Computed values

1. SrAu4ZnIn [I-4m2], (100) surface, 10.6 Å film: DFT-PBEsol surface energy σ 0.94 J/m²
2. Mo2 Nb3 W3(010) [Immm, #71], 9.0 Å film: PET-OMat-S (machine-learned potential) surface energy σ 2.74 J/m²
3. Mo1 Nb2(001) [I4/mmm, #139], 9.7 Å film: DFT-PBEsol surface energy σ 2.87 J/m²
4. Cl5 Fr2 Mo1 O1(100) [I4mm, #107], 14.5 Å film: DFT-PBEsol surface energy σ 0.09 J/m²
5. As1 N1 Sr2 Zn1(100) [P2_1/m, #11], 6.5 Å film: PBEsol+U (remark: doubtful: it includes the strain energy of another functional's geometry) surface energy σ 0.62 J/m²
6. Ba6 Pd1 Sr2(111) [Fm-3m, #225], 7.2 Å film: HISS (remark: doubtful: it includes the strain energy of another functional's geometry) surface energy σ 0.26 J/m²
7. Ag2 Ba1 Se2 Si1 Te2(100) [C2, #5], 11.0 Å film: DFT-HSE06 surface energy σ 0.17 J/m²
8. Co4 Ga1 Y4(010) [C2/m, #12], 8.0 Å film: MACE-MPA-0 (machine-learned potential) surface energy σ 1.24 J/m²
9. Cs2HgF4 [I4/mmm], (001) surface, 21.4 Å film: DFT-PBEsol surface energy σ 0.14 J/m²
10. La3 Sb2 Sn1(010) [Immm, #71], 9.7 Å film: AM05 surface energy σ 0.61 J/m²
11. In2 N1 Zr6(111) [Fm-3m, #225], 15.4 Å film: PET-OMAD-S (machine-learned potential) surface energy σ 1.56 J/m²
12. Ta2AlO6 [P42/mnm], (001) surface, 4.5 Å film: vdW-DF2 (remark: doubtful: it includes the strain energy of another functional's geometry) surface energy σ 2.57 J/m²
13. Ti2 V4 W3(10-10) [P-3m1, #164], 11.3 Å film: r²SCAN+D3(BJ) (remark: doubtful: it includes the strain energy of another functional's geometry) surface energy σ 3.54 J/m²
14. Ca2 O3 Zn1(100) [Immm, #71], 9.7 Å film: DFT-HSE06 surface energy σ 1.41 J/m²
15. ordered Zr0.5Ti0.5C(11-20) [R-3m, #166], 8.0 Å film: PET-OMat-S (machine-learned potential) surface energy σ 3.07 J/m²
16. LaAuO3 [P21/m], (100) surface, 15.3 Å film: BEEF-vdW (remark: doubtful: it includes the strain energy of another functional's geometry) surface energy σ 0.65 J/m²
17. Ba1 Ga2 Ge2(100) [I4/mmm, #139], 17.8 Å film: WC (remark: doubtful: it includes the strain energy of another functional's geometry) surface energy σ 0.59 J/m²
18. Al4 Ir3 Rh1(100) [I4/mmm, #139], 8.4 Å film: DFT-r2SCAN surface energy σ 2.09 J/m²
19. As1 In1 Te1 Zn1(11-20) [R3m, #160], 6.4 Å film: DFT-PBEsol surface energy σ 0.48 J/m²
20. Rb2Pd3S4 [Fddd], (010) surface, 5.4 Å film: HSE03 (remark: doubtful: it includes the strain energy of another functional's geometry) surface energy σ 0.73 J/m²
21. bct Sn(101) [I4/mmm, #139], 15.4 Å film: WC (remark: doubtful: it includes the strain energy of another functional's geometry) surface energy σ 0.47 J/m² [experiment: Sn (phase not stated): mean surface energy 0.685 J/m² (at high temperature, zero creep)]
22. Ag3 Mg1 Zn3(10-10) [P6_3/m, #176], 13.0 Å film: DFT-PBEsol surface energy σ 1.10 J/m²
23. Mg1 Pb1 Se3 Sn1(11-20) [P3m1, #156], 4.1 Å film: DFT-HSE06 surface energy σ 0.12 J/m²
24. Ga1 P1 Sr1(001) [Pnma, #62], 8.7 Å film: r²SCAN+rVV10 surface energy σ 0.83 J/m²